RPBE at r2SCAN's lattice predicts that C on P's site in zinc-blende InP [F-43m] (charge -1, Td symmetry) has a mean bond length d_C–In from the defect C to its 4 nearest In atoms (64-atom host supercell, 1×1×1 k-mesh) of 2.232 Å.